fluorite-type nickel disilicide by r2SCAN, for the best-conducting or the mean polarisation (remark: above a zero of ε1 at 1.45 eV that is too damped to count) → energy of the lowest plasmon for the best-conducting or the mean polarisation 20.03 eV
Nb3Pb2TlO10 in Pmc21 by r2SCAN, averaged at 300 K → mean hole mass 0.85 mₑ
NbSbO4 in Pnna by HSE06 → computed least direct gap 3.74 eV; vs lab value: NbSbO4 (Pna21): band gap 3.12 eV (powder)
PbCuLa in P63mc by r2SCAN → density 8.91 g/cm³, cohesive energy 4.08 eV/atom, states at Fermi level 0.102 per eV per atom